Computed values

1. AuAl7 in Fm-3m, #225: optB88-vdW (remark: doubtful) DOS within ~0.4 eV of EF 0.368 states/eV per atom
2. Hf2Si in I4/mcm, #140, Y replacing Hf (YHf), 1 in every 16 substituted: mBEEF DOS within ~0.4 eV of EF 0.515 states/eV per atom
3. Pt3ZrTeSe7 in P3m1, #156: GFN1-xTB (tight binding) (remark: doubtful: it relaxed to a cell whose proportions differ from the given one's by over 8%) DOS within ~0.4 eV of EF 0.656 states/eV per atom
4. SrCa2Zn2 in P4/mbm, #127, Cd replacing Zn (CdZn), 1 in every 12 substituted: AM05 DOS within ~0.4 eV of EF 0.790 states/eV per atom
5. Zr3Ti4NiSi8 in Pm, #6, neutral missing Zr atom (VZr) (site 2 of 3), 32-atom supercell: OFR2 DOS within ~0.4 eV of EF 0.507 states/eV per atom
6. TiIr5 in Cmmm, neutral Ir-on-Ti antisite, 36-atom cell: r²SCAN DOS within ~0.4 eV of EF 0.804 states/eV per atom
7. Co3Ni in I4/mmm, #139, Ga replacing Co (GaCo) (site 2 of 2), 1 in every 24 substituted: TASK DOS within ~0.4 eV of EF 0.818 states/eV per atom, degree of spin polarisation around EF -70.70 %, total magnetic moment per cell 48.03 Bohr magnetons, largest local magnetic moment (spin contribution) 1.969 Bohr magnetons
8. Au5Sn in R32, Ta substituting for Au (next to 10 Au and 2 Sn), 1 in 20: HSE12s DOS within ~0.4 eV of EF 0.284 states/eV per atom